## Li2SrGeS3Se [Cm, no. 8]
HSE06 results
calculated density: 3.322 g/cm³
average nearest-neighbor distance: 2.395 Å
lattice constant a: 7.957 Å
lattice parameter b: 9.280 Å
unit-cell edge length c: 6.142 Å
angle β between the conventional lattice vectors a and c: 129.6 degrees

## Rb2CuTlF6 (rubidium copper thallium fluoride) [Fm-3m, no. 225]
r2SCAN results
calculated density: 5.581 g/cm³
average nearest-neighbor distance: 2.256 Å
lattice constant a: 8.697 Å

## Mn2Pd5Si (manganese palladium silicide) [Pbam, no. 55]
r2SCAN results
remark: not the ground state
calculated density: 9.558 g/cm³
average nearest-neighbor distance: 2.559 Å
lattice constant a: 5.425 Å
lattice parameter b: 10.52 Å
unit-cell edge length c: 4.080 Å
Pd-site bond length averaged over the 12 nearest neighbours: 2.771 Å

## In7GaN5As3 [P3m1, no. 156]
r2SCAN results
calculated density: 6.307 g/cm³
average nearest-neighbor distance: 2.217 Å
lattice constant a: 3.763 Å
unit-cell edge length c: 25.09 Å
N-site bond length averaged over the 4 nearest neighbours: 2.220 Å

## InNiF6 [R-3], spins alternating (0001) planes
PBEsol results
calculated density: 4.758 g/cm³
average nearest-neighbor distance: 1.892 Å

## BaLi2HfSe4 (barium lithium hafnium selenide) [I-42m, no. 121]
PBEsol results
calculated density: 5.122 g/cm³
average nearest-neighbor distance: 2.631 Å
lattice constant a: 7.063 Å
unit-cell edge length c: 8.391 Å
Li-site bond length averaged over the 5 nearest neighbours: 2.917 Å

## Ba2Mg6Si2Ge [Imm2, no. 44]
r2SCAN results
calculated density: 3.190 g/cm³
average nearest-neighbor distance: 2.873 Å
lattice constant a: 9.219 Å
lattice parameter b: 14.66 Å
unit-cell edge length c: 8.462 Å

## FeAu3C6N6 [P-31m, no. 162]
PBEsol results
calculated density: 5.325 g/cm³
average nearest-neighbor distance: 1.362 Å
lattice constant a: 6.182 Å
unit-cell edge length c: 7.566 Å
Au-site bond length averaged over the 2 nearest neighbours: 1.951 Å

## Nb5S2 (niobium sulfide) [I4/mmm, no. 139]
r2SCAN+D3(BJ) results
calculated density: 7.438 g/cm³
average nearest-neighbor distance: 2.605 Å
lattice constant a: 3.306 Å
unit-cell edge length c: 21.60 Å
S-site bond length averaged over the 9 nearest neighbours: 2.836 Å

## Ni2AgS4 [Fd-3m]
r2SCAN results
calculated density: 4.967 g/cm³
average nearest-neighbor distance: 2.313 Å
lattice constant a: 9.815 Å
Ni-site bond length averaged over the 6 nearest neighbours: 2.295 Å

## ordered Cs0.5Rb0.5O [C2/c, no. 15]
r2SCAN results
calculated density: 4.270 g/cm³
average nearest-neighbor distance: 2.183 Å
lattice constant a: 7.346 Å
lattice parameter b: 7.531 Å
unit-cell edge length c: 7.070 Å
angle β between the conventional lattice vectors a and c: 95.31 degrees

## InSnCu2 [P-3m1], P-3m1 order with 25% unlike pairs
r2SCAN results
calculated density: 8.092 g/cm³
average nearest-neighbor distance: 2.597 Å
lattice constant a: 4.120 Å
unit-cell edge length c: 20.14 Å

## ordered Sr0.75Ca0.25HgO2 [Pm, no. 6]
r2SCAN results
calculated density: 8.232 g/cm³
average nearest-neighbor distance: 2.283 Å
lattice constant a: 6.206 Å
lattice parameter b: 3.398 Å
unit-cell edge length c: 11.80 Å
angle β between the conventional lattice vectors a and c: 90.14 degrees

## C2H4P4 [Cc, no. 9]
rVV10 results
calculated density: 1.560 g/cm³
average nearest-neighbor distance: 1.472 Å
lattice constant a: 5.986 Å
lattice parameter b: 14.32 Å
unit-cell edge length c: 7.665 Å
angle β between the conventional lattice vectors a and c: 100.0 degrees

## Ta2VMn3 [P63/mmc]
r2SCAN results
remark: doubtful
calculated density: 11.38 g/cm³
average nearest-neighbor distance: 2.565 Å
lattice constant a: 4.993 Å
unit-cell edge length c: 7.809 Å
Mn-site bond length averaged over the 12 nearest neighbours: 2.675 Å

## In5GaNAs5 [Cm]
r2SCAN results
calculated density: 5.708 g/cm³
average nearest-neighbor distance: 2.423 Å
lattice constant a: 21.38 Å
lattice parameter b: 4.139 Å
unit-cell edge length c: 7.208 Å
angle β between the conventional lattice vectors a and c: 109.6 degrees

## cubic PbHfO3 [Pm-3m]
r2SCAN results
calculated density: 10.31 g/cm³
average nearest-neighbor distance: 2.230 Å
lattice constant a: 4.119 Å
Hf-site bond length averaged over the 6 nearest neighbours: 2.059 Å

## V2Co4PtGeSi4 [I4mm]
PBEsol results
calculated density: 8.562 g/cm³
average nearest-neighbor distance: 2.413 Å
lattice constant a: 3.767 Å
unit-cell edge length c: 19.61 Å
V-site bond length averaged over the 13 nearest neighbours: 2.697 Å

## MgCN2 [I-42d]
PBEsol results
calculated density: 1.933 g/cm³
average nearest-neighbor distance: 1.433 Å
lattice constant a: 8.888 Å
unit-cell edge length c: 5.598 Å
Mg-site bond length averaged over the 4 nearest neighbours: 2.058 Å

## Ti-Mn-Ag compound Ti4MnAg3 [P4/mmm, no. 123]
r2SCAN results
calculated density: 7.320 g/cm³
average nearest-neighbor distance: 2.755 Å
lattice constant a: 2.939 Å
unit-cell edge length c: 14.96 Å
Ag-site bond length averaged over the 14 nearest neighbours: 3.045 Å

## Sn2Te3 (tin telluride) [R-3m, no. 166]
PBEsol results
calculated density: 6.680 g/cm³
average nearest-neighbor distance: 2.970 Å
lattice constant a: 4.220 Å
unit-cell edge length c: 59.98 Å
Sn-site bond length averaged over the 6 nearest neighbours: 3.048 Å

## Al2SnS [I-42d]
r2SCAN results
calculated density: 3.438 g/cm³
average nearest-neighbor distance: 2.481 Å
lattice constant a: 5.796 Å
unit-cell edge length c: 11.77 Å
S-site bond length averaged over the 4 nearest neighbours: 2.435 Å

## PuGe3 [Pm-3m]
PBEsol results
remark: not the ground state
calculated density: 10.45 g/cm³
average nearest-neighbor distance: 2.961 Å
lattice constant a: 4.187 Å
Ge-site bond length averaged over the 12 nearest neighbours: 2.961 Å
observed: density 10.07 g/cm³ (AuCu3 type, X-ray), a = 4.223 Å (cubic)

## ordered Hf0.5Ti0.5CoGe2 [P4mm, no. 99]
r2SCAN results
calculated density: 8.801 g/cm³
average nearest-neighbor distance: 2.517 Å
lattice constant a: 3.741 Å
unit-cell edge length c: 8.558 Å
Co-site bond length averaged over the 12 nearest neighbours: 2.612 Å